DFT results

r2SCAN+rVV10 predicts that Ni(110) covered by Sn(110), lattice match 3 has an interfacial work of separation of 3.10 J m-2, a shortest film–substrate distance of 2.47 Å and a contact potential difference Φ(film) − Φ(substrate) of 0.256 eV.
r2SCAN+rVV10 predicts that ZrSe$_2$(0001) covered by CrCl$_3$(0001) has an interfacial work of separation of 0.223 J m-2, a shortest film–substrate distance of 3.48 Å and an interface dipole of -0.0488 eV.
r2SCAN+rVV10 gives Cmcm YSi(010) on Fm-3m Au(111) an interfacial work of separation of 2.39 J m-2, a shortest film–substrate distance of 2.48 Å and a contact potential difference Φ(film) − Φ(substrate) of -2.70 eV.
r2SCAN+rVV10 gives Cu(111) covered by Ni$_3$B(010) an interfacial work of separation of 4.19 J m-2, a shortest film–substrate distance of 2.36 Å and a contact potential difference Φ(film) − Φ(substrate) of -0.0758 eV.
r2SCAN+rVV10 gives Sb$_2$S$_3$(100) covered by WO$_3$(001) an interfacial work of separation of 0.165 J m-2, a shortest film–substrate distance of 2.75 Å and an interface dipole of 0.645 eV.
r2SCAN+rVV10 predicts that P-6m2 WN(0001) on Pnma TiSi(001) has an interfacial work of separation of 5.20 J m-2, a shortest film–substrate distance of 2.47 Å and a contact potential difference Φ(film) − Φ(substrate) of 1.39 eV.
r2SCAN+rVV10 predicts that F-43m ZnSe(111)A on Cmcm La3TaO7(110) has an interfacial work of separation of 1.23 J m-2, a shortest film–substrate distance of 1.92 Å and an interface dipole of 2.30 eV.
r2SCAN+rVV10 gives CuGaS$_2$(110) covered by Sr$_2$GeSe$_4$(100) an interfacial work of separation of 0.692 J m-2, a shortest film–substrate distance of 2.42 Å and an interface dipole of -1.54 eV.